Calculated properties

We ran RPBE on r2SCAN geometries on Au on Pt's site at the intrinsic stacking fault on (111) in Pt (Fm-3m) (remark: not checked against measurements) and found that its segregation energy at the site closest to the fault plane (negative = bound) is -0.067 eV. We ran r²SCAN on Pd_Ti at the (001) stacking fault in titanium disilicide (No. 70) (R = 1/4[110], b < a < c setting) (remark: not checked against measurements) and found that its segregation energy at the site closest to the fault plane (negative = bound) is -0.228 eV. When substitutional O at the Al site 2.2 Å below the Al/Ir-terminated IrAl(110) surface (O moves off-site on relaxation) is calculated with rev-vdW-DF2 (remark: this method missed its lab check on pure metals; metastable, as the impurity lies over 1 eV lower away from the site; reference state: a whole plane shifted sideways, so it may depend on the slab's size), the segregation energy ΔE_seg referenced to a like site 4.4 Å beneath the surface (negative values favour this site) is 0.50 eV. We ran HSE06 on r2SCAN geometries (VASP) on P vacancy at the intrinsic (111) stacking fault of aluminum monophosphide (No. 216) (charge state +1) (remark: not checked against measurements; uncertain by about 0.005 eV from the potential step across the fault) and found that its dopant segregation energy at the site closest to the fault plane, taken from the side of the polar fault with the lower dopant energy, negative values meaning segregation is favored is 0.019 eV and its dopant segregation energy at the most favorable site near the fault, taken from the side of the polar fault with the lower dopant energy, negative values meaning segregation is favored is 0.012 eV. We ran PBEsol on r2SCAN geometries on Cd_Ga at the (10-10) IDB* inversion domain boundary in gallium mononitride (No. 186) (charge state -1) (remark: not checked against measurements) and found that its segregation energy at the site closest to the fault plane (negative = bound) is -0.059 eV. We ran RPBE on r2SCAN geometries on La_Cu at the (111) extrinsic stacking fault in copper (No. 225) (remark: not checked against measurements) and found that its segregation energy at the site closest to the fault plane (negative = bound) is -0.110 eV. We ran r²SCAN on B_i at the I1 fault lying in the (0001) plane in elemental ruthenium (No. 194) (remark: not checked against measurements) and found that its segregation energy for the most stable site in the planar fault, with negative values meaning binding is -0.854 eV. We ran PBEsol on r2SCAN geometries on Ru on Ag's site at the intrinsic stacking fault on (111) in Ag (Fm-3m) (remark: not checked against measurements; this method finds another magnetic state) and found that its segregation energy at the site closest to the fault plane (negative = bound) is 0.072 eV and its minimum segregation energy among sites near the fault, negative if attractive is 0.001 eV. When the θ-CuAl2(001) slab with one Si atom substituted at the Cu site 1.0 Å below its Al-terminated surface is calculated with rev-vdW-DF2 (remark: this method missed its lab check on pure metals; reference state: run without spin, though it may be magnetic), the segregation energy ΔE_seg referenced to a like site 3.5 Å beneath the surface (negative values favour this site) is -0.28 eV. When Be substituting for Al at an intrinsic stacking fault (ISF) on (111) in aluminium arsenide (No. 216) (charge state -1) is calculated with PBEsol on r2SCAN geometries (remark: not checked against measurements), the dopant segregation energy at the site closest to the fault plane, taken from the side of the polar fault with the lower dopant energy, negative values meaning segregation is favored is 0.049 eV and the dopant segregation energy at the most favorable site near the fault, taken from the side of the polar fault with the lower dopant energy, negative values meaning segregation is favored is 0.025 eV. When Cr solute atom at an Sc lattice site, coherent TB on (111), in scandium trialuminide (No. 221) is calculated with PBEsol on r2SCAN geometries (remark: not checked against measurements; the reference site may not be converged), the segregation energy at the site closest to the fault plane (negative = bound) is -0.018 eV and the minimum segregation energy among sites near the fault, negative if attractive is -0.085 eV. We ran r²SCAN on Mg solute atom at an Nb lattice site, coherent TB on (112), in columbium (No. 229) (translated along the interface relative to the ideal geometry) (remark: not checked against measurements; the reference site may not be converged) and found that its segregation energy at the site closest to the fault plane (negative = bound) is -0.106 eV. When Sn substituting for Si at an intrinsic stacking fault (ISF) on (111) in carborundum (No. 216) (charge state 0) is calculated with PBEsol on rescaled r2SCAN geometries (VASP) (remark: not checked against measurements), the segregation energy at the site closest to the fault plane (negative = bound) is -0.035 eV. We ran PBEsol on rescaled r2SCAN geometries (VASP) on Mg substituting for Ga at an intrinsic stacking fault (ISF) on (111) in gallium monoarsenide (No. 216) (charge state -1) (remark: not checked against measurements; uncertain by about 0.005 eV from the potential step across the fault) and found that its dopant segregation energy at the site closest to the fault plane, taken from the side of the polar fault with the lower dopant energy, negative values meaning segregation is favored is -0.038 eV. When P in place of one Al atom in the top plane of the Al-terminated NiAl(100) surface is calculated with rev-vdW-DF2 (remark: this method missed its lab check on pure metals; metastable, as the impurity lies lower away from the site; reference state: run without spin, though it may be magnetic), the segregation energy ΔE_seg referenced to a like site 5.7 Å beneath the surface (negative values favour this site) is -1.20 eV. We ran r2SCAN+rVV10 on rescaled rev-vdW-DF2 geometries on a single Sn-for-Ir substitution 0.6 Å under the terminating Si plane of IrSi(011) (off-site relaxation of Sn, indices for a cell with b < a < c) (remark: the same calculation in rev-vdW-DF2 missed its lab check on pure metals; metastable, as the impurity lies lower away from the site; reference state: a whole plane shifted sideways, so it may depend on the slab's size; reference state: metastable, as a structure with a displaced host atom lies lower) and found that its segregation energy ΔE_seg referenced to a like site 3.5 Å beneath the surface (negative values favour this site) is -1.72 eV. When C in place of one Si atom 0.6 Å below the Co/Si-terminated CoSi(100) surface (C relaxes off the site) is calculated with rev-vdW-DF2 (remark: this method missed its lab check on pure metals), the segregation energy ΔE_seg referenced to a like site 4.4 Å beneath the surface (negative values favour this site) is -0.73 eV. When S on P's site at the coherent twin boundary on (111) in InP (F-43m) (a rotation twin, charge +1) is calculated with PBEsol on rescaled r2SCAN geometries (VASP) (remark: not checked against measurements; uncertain by about 0.005 eV from the potential step across the fault), the dopant segregation energy at the site closest to the fault plane, taken from the side of the polar fault with the lower dopant energy, negative values meaning segregation is favored is -0.012 eV. When Sb in place of one Ni atom 1.7 Å below the Ni/Si-terminated NiSi(111) surface (axes b < a < c, Sb relaxes off the site) is calculated with rev-vdW-DF2 (remark: this method missed its lab check on pure metals; a host atom moved far off its site; metastable, as the impurity lies over 1 eV lower away from the site; reference state: metastable, as a structure with a displaced host atom lies over 1 eV lower), the segregation energy ΔE_seg referenced to a like site 4.0 Å beneath the surface (negative values favour this site) is -1.54 eV. When Mo substituting for Ti at the cation-centred (111) coherent twin boundary in titanium(III) nitride (No. 225) is calculated with RPBE on r2SCAN geometries (remark: not checked against measurements; the reference site may not be converged), the segregation energy at the site closest to the fault plane (negative = bound) is -0.433 eV. When Ge substituting for Au at an intrinsic stacking fault (ISF) on (111) in gold (No. 225) is calculated with PBEsol on rescaled r2SCAN geometries (VASP) (remark: not checked against measurements), the segregation energy at the site closest to the fault plane (negative = bound) is -0.079 eV. We ran PBEsol on r2SCAN geometries on Ge_Si at the (110) stacking fault in tungsten silicide (No. 139) (rigid-body shift (1/4)[1-11]) (remark: not checked against measurements) and found that its segregation energy at the site closest to the fault plane (negative = bound) is 0.045 eV and its minimum segregation energy among sites near the fault, negative if attractive is -0.002 eV. We ran HSE06 on r2SCAN geometries on Cu on Zn's site at the intrinsic stacking fault on (111) in ZnTe (F-43m) (charge -1) (remark: not checked against measurements) and found that its dopant segregation energy at the site closest to the fault plane, taken from the side of the polar fault with the lower dopant energy, negative values meaning segregation is favored is 0.025 eV and its dopant segregation energy at the most favorable site near the fault, taken from the side of the polar fault with the lower dopant energy, negative values meaning segregation is favored is 0.013 eV. When He in an interstitial site at the coherent twin boundary with (111) twin plane in germanium (No. 227) (charge state 0) is calculated with PBEsol on rescaled r2SCAN geometries (VASP) (remark: not checked against measurements), the segregation energy for the most stable site in the planar fault, with negative values meaning binding is -0.246 eV.